{"compound": "Rb2PdC2", "space_group": "P-3m1", "method": "PBEsol", "CBM effective mass [m₀]": 0.42}
{"compound": "ScGaN2", "space_group": "R-3m", "system": "uniaxial [0001] strain of +0.75%", "method": "PBE", "CBM effective mass [m₀]": 0.51}
{"compound": "GaBP2", "space_group": "P3m1", "system": "-0.8% biaxial strain in the (0001) plane", "method": "PBE+D3(BJ)", "CBM effective mass [m₀]": 0.31}
{"compound": "cubic SrSnO3", "system": "uniaxial [111] strain of +2%", "method": "LDA", "CBM effective mass [m₀]": 0.16}
{"compound": "SnSi3O8", "space_group": "C2/m", "method": "PBE", "CBM effective mass [m₀]": 0.35}
{"compound": "YLaSi2O7", "space_group": "C2", "method": "LDA", "CBM effective mass [m₀]": 0.55}
{"compound": "TiSiC2", "space_group": "P6_3mc", "method": "PBEsol", "CBM effective mass [m₀]": 0.68}
{"compound": "MgCdTe2", "space_group": "P3m1", "system": "biaxial ε∥ = -0.75%, (0001) plane", "method": "PBE+SOC", "CBM effective mass [m₀]": 0.12}
{"compound": "HfZrSi2O8", "space_group": "Amm2", "method": "GLLB-SC", "CBM effective mass [m₀]": 0.45}
{"compound": "Sr2GaSbO6", "space_group": "Fm-3m", "system": "+2% biaxial strain in the (110) plane", "method": "rSCAN", "CBM effective mass [m₀]": 0.21}
{"compound": "wolframite-type ScTaO4", "system": "+3% strain along [001], no Poisson relaxation", "method": "r2SCAN", "remark": "doubtful", "CBM effective mass [m₀]": 1.78}
{"compound": "Os4GeSi3", "space_group": "R3", "system": "+3% biaxial strain in the (11-20) plane, other dimensions held", "method": "PBE", "remark": "doubtful", "CBM effective mass [m₀]": 1.46}
{"compound": "Ba2CaWO6", "space_group": "I4/m", "method": "r2SCAN", "remark": "doubtful", "CBM effective mass [m₀]": 0.87}
{"compound": "InAlP2", "space_group": "P3m1", "system": "+3% uniaxial strain along [1-100]", "method": "LDA", "CBM effective mass [m₀]": 0.39}
{"compound": "B1 MgS", "system": "biaxial ε∥ = +1%, (001) plane", "method": "PBEsol", "CBM effective mass [m₀]": 0.35}
{"compound": "K2PtBr4", "space_group": "P4/mmm", "system": "biaxial ε∥ = +2.4%, (001) plane", "method": "PBE", "CBM effective mass [m₀]": 0.82}
{"compound": "Zr3Si5C8", "space_group": "P-4", "system": "(100) plane strained biaxially by +1.5%, remaining dimensions unchanged", "method": "PBE", "CBM effective mass [m₀]": 0.48}
{"compound": "InGaAlP3", "space_group": "P3m1", "method": "WC", "CBM effective mass [m₀]": 0.11}
{"compound": "zinc-blende AlP", "method": "PBE+D3", "CBM effective mass [m₀]": 0.32}
{"compound": "thortveitite-type In2Si2O7", "system": "uniaxial [100] strain of -2.4%", "method": "PBEsol", "CBM effective mass [m₀]": 0.36}
{"compound": "GeSi7C8", "space_group": "R3m", "method": "PBE", "CBM effective mass [m₀]": 0.47}
{"compound": "2H-WSe2", "space_group": "P63/mmc", "system": "-0.75% biaxial strain in the (0001) plane", "method": "r2SCAN", "CBM effective mass [m₀]": 0.46}
{"compound": "LiLa4AuO8", "space_group": "Cmmm", "system": "+4.5% uniaxial strain along [001], other dimensions held", "method": "PBEsol", "CBM effective mass [m₀]": 1.17}
{"compound": "Sc3TaO7", "space_group": "C222_1", "system": "(001) plane strained biaxially by +2%, remaining dimensions unchanged", "method": "PBE", "CBM effective mass [m₀]": 1.40}
{"compound": "GeSi13", "space_group": "R3m", "method": "PBE+D2", "CBM effective mass [m₀]": 0.27}
{"compound": "ScAlO3", "space_group": "Cm", "method": "LDA", "remark": "doubtful: the differences between the cells may be largely numerical noise or rounding", "CBM effective mass [m₀]": 1.59}
{"compound": "BaSrTi2O6", "space_group": "P4/mmm", "method": "r2SCAN", "CBM effective mass [m₀]": 0.62}
{"compound": "Ba2GaTaO6", "space_group": "P4/mmm", "method": "r2SCAN", "remark": "doubtful", "CBM effective mass [m₀]": 0.45}
{"compound": "vacancy-ordered double perovskite Cs2TeCl6", "system": "biaxial ε∥ = -2%, (001) plane", "method": "GLLB-SC", "CBM effective mass [m₀]": 0.77}
{"compound": "PbHfSi3O9", "space_group": "P-6c2", "method": "BLYP", "CBM effective mass [m₀]": 1.72}
{"compound": "RbMg2AsSe", "space_group": "I-4m2", "method": "LDA", "CBM effective mass [m₀]": 0.13}
{"compound": "TaNbS5", "space_group": "P1", "method": "PBE", "CBM effective mass [m₀]": 0.58}